gas-phase ligand exchange Cu(hfac)(vtms) + AlH3 → CuH(vtms) + AlH2(hfac), hfac: hexafluoroacetylacetonate, vtms: vinyltrimethylsilane, SiC5H12 by ωB97X-D3(BJ) → d(Cu-O) for the reacting bond of reactant 1 1.97 Å, MBO(Cu–O) for the reacting bond in the first reactant 0.84, Hirshfeld atomic charge on copper in reactant 1 0.46 e, R_Al–H (reacting bond in reactant 2) 1.59 Å, Mayer bond order of the reacting Al-H bond in the second reactant 0.95, Hirshfeld charge on Al in the second reactant 0.49 e